Computed values

According to LDA, La5In3 (No. 193) has a calculated band gap of 0.00 eV.
At the PBE level, Ta2Ru2PtCo3 (No. 12) shows a calculated band gap of 0.00 eV.
According to HSE06, a freestanding sheet of Bi2Te2S (uniaxially strained by +3.6% along a shortest lattice vector, transverse dimensions unchanged) has a calculated band gap of 1.26 eV.
Measurements on unstrained V2O5 (Pmmn) find a band gap of 2.1 eV. At the PBE level, orthorhombic V2O5 (No. 59) (-1.5% biaxial strain parallel to (100)) shows a calculated band gap of 1.77 eV.